Within LDA, a free-standing 2D crystal of ZrSnS<sub>2</sub>Se<sub>2</sub> (space group Pm, no. 6) (2L) (remark: doubtful) is found to have a work function Φ of 6.1 eV.

Within r²SCAN, the (100) surface of umangite (Cu<sub>3</sub>Se<sub>2</sub>) (12.5-Å-thick slab) is found to have a work function Φ of 5.6 eV.

Within PBEsol, the PtPdSi<sub>2</sub> (100) surface (space group Pmn2<sub>1</sub>, no. 31) (7.1-Å-thick slab) is found to have a work function Φ of 4.9 eV.

Within optB88-vdW, the (110) surface of Ni3Sn4 (space group C2/m) (11.6 Å film) is found to have a work function Φ of 4.4 eV.

the Ti<sub>3</sub>CN<sub>2</sub> (001) surface (space group Immm, no. 71) (18.0-Å-thick slab) was studied in PBE, where its work function Φ equals 2.9 eV.

Within r²SCAN, the RuIn<sub>3</sub> (001) surface (space group P4<sub>2</sub>/mnm, no. 136) (10.8-Å-thick slab) is found to have a work function Φ of 4.4 eV.

Within PBE+D3(BJ), a free-standing 2D crystal of TaAsBr (space group R3m, no. 160) (1 ML) (remark: doubtful) is found to have a work function Φ of 3.9 eV.

the Ti<sub>4</sub>VCN<sub>4</sub> (001) surface (space group Immm, no. 71) (22.3-Å-thick slab) was studied in PBEsol, where its work function Φ equals 3.4 eV.